Calculated properties

crystal & space group & system & functional & result \\
\hline
monoclinic HfO2 & P21/c & F substitutional on O next to a C substitutional on O, charge +2, at a 3-fold site of O, C1 symmetry, local vibrational mode: the only one, mainly a stretch of O-C & r²SCAN & share of the mode's kinetic energy (on the defect's C) 0.70; share of the mode's kinetic energy (on an O 1.46 Å from the defect's C) 0.26 \\
4H-SiC & P63mc & interstitial F next to interstitial O, 4H polytype, charge +1, Cs symmetry, local vibrational mode: the only one, mainly a stretch of C-O & r²SCAN & share of the mode's kinetic energy (on a C 1.39 Å from the defect's O) 0.52; share of the mode's kinetic energy (on the defect's O) 0.44; angle of the motion from the c axis (for the defect's O) 68 degrees \\